Simulation summary

YTiMnSi2 in I-4m2; r2SCAN + SOC; magnetic anisotropy constant 0.18 MJ/m³
Ni2PdCu3 in R-3m; r2SCAN + SOC; magnetic anisotropy constant -0.043 MJ/m³; magnetic anisotropy energy -0.0094 meV per magnetic atom
MnNi2 in Pnma; r2SCAN + SOC; magnetic anisotropy constant 0.21 MJ/m³; magnetic anisotropy energy 0.015 meV per magnetic atom; magnetic anisotropy field 0.31 T; magnetic hardness parameter 0.30; bound on the energy product 339 kJ/m³
V4CNS2 in P-3m1; r2SCAN + SOC; magnetic anisotropy constant 0.045 MJ/m³; magnetic anisotropy energy 0.013 meV per magnetic atom
Ca2FeCoB2 in P-4m2; r2SCAN + SOC; magnetic anisotropy constant -0.33 MJ/m³; magnetic anisotropy energy -0.21 meV per magnetic atom
TaMnPt2 in Pmmm; r2SCAN + SOC; magnetic anisotropy constant 1.10 MJ/m³; magnetic anisotropy energy 0.43 meV per magnetic atom
Ta2CrRu5B2 in P4/mbm; r2SCAN + SOC; magnetic anisotropy constant -0.0063 MJ/m³; magnetic anisotropy energy -0.0050 meV per magnetic atom
CrNi9Si2 in P4/mmm; r2SCAN + SOC; magnetic anisotropy constant -0.037 MJ/m³; magnetic anisotropy energy -0.030 meV per magnetic atom
K3GdAs2S8 in C2/c; r2SCAN + SOC; magnetic anisotropy constant 0.089 MJ/m³; magnetic anisotropy energy 0.21 meV per magnetic atom
RhPt2Cu in R-3m; r2SCAN + SOC; magnetic anisotropy constant 1.71 MJ/m³; magnetic anisotropy energy 0.60 meV per magnetic atom
Mg2NbVO6 in R3; r2SCAN + SOC; magnetic anisotropy constant -0.15 MJ/m³; magnetic anisotropy energy -0.098 meV per magnetic atom
K2LiMnH6 in P-3m1; r2SCAN + SOC; magnetic anisotropy constant -0.40 MJ/m³; magnetic anisotropy energy -0.33 meV per magnetic atom